First-principles data

| compound | space group | system | functional | remark | total magnetic moment per atom [Bohr magnetons per atom] | observed |
|---|---|---|---|---|---|---|
| CoSnS3 | R3c | AFM, alternating (0001) planes | PBE | - | 0.00 | - |
| FeSb2 | Fmmm | - | LDA (VWN) | not the ground state | 0.00 | - |
| Eu3PBi | P-6m2 | constrained to the Ba3PBi lattice | PBE | - | 4.19 | - |
| KYCo2O6 | P4/mmm | - | PBEsol | - | 0.37 | - |
| EuMoB2 | Imma | - | PBE+U | - | 1.75 | - |
| LaFeO3 | Pm-3m | constrained to the SrFeO3 lattice | PBEsol | - | 0.53 | unstrained LaFeO3 (orthorhombic perovskite, Pnma): saturation moment per atom = 0.0088 μB (single crystal, in a saturating field, weak ferromagnetic moment of canted antiferromagnet) |
| η-Fe2C | - | AFM, alternating (100) planes | PBE | - | 0.00 | Fe2C (ε): saturation moment per atom = 1.15 μB |
| Nb2FePt3 | R-3m | constrained to the Hf2FePt3 lattice | PBE | - | 0.56 | - |
| 1T-Li2MnO2 | - | +0.5% axial strain in the [0001] direction | PBEsol | - | 1.00 | - |
| Fe2Ni | P-3m1 | biaxial ε∥ = +1.5%, (10-10) plane | revPBE | - | 1.92 | - |
| Ni2MnGa | Fm-3m | -0.75% axial strain in the [111] direction | PBE | - | 1.01 | unstrained Ni2MnGa (Fm-3m): saturation moment per atom = 1.05 μB |
| ZrMoS4 | P2/m | - | r2SCAN+rVV10 | - | 0.28 | - |